compound & symmetry & system & method & remark & ionization potential (IP) [eV] \\
\hline
Ta3TeI7 & P63mc & sheet, 1 layer & MGGAC & doubtful & 5.7 \\
tungsten dichloride dioxide & - & 2D sheet & TASK & - & 8.6 \\
Zr2TiS4Se2 & Cm & sheet, 2 layers & rVV10 & - & 6.0 \\
SrI2 & Pbca & (010) surface, 22.7 Å film & TM & - & 6.5 \\
rhombohedral ordered Ga0.8Al0.2As0.8Sb0.2 & R3m & (11-20) slab, 8.1 Å thick film & optPBE-vdW & - & 5.1 \\
trigonal CdPb5S6 & P-3m1 & (10-10) slab, 7.1 Å thick film & PBEsol & - & 5.1 \\
scheelite-type BiF4Li & - & (101) slab, 4.8 Å thick film & LDA & - & 7.1 \\
KAuBr3 & - & (100) film, about 11 Å thick (on the ordered crystal's own axes), with Cl for the outermost Br & HISS & - & 6.1 \\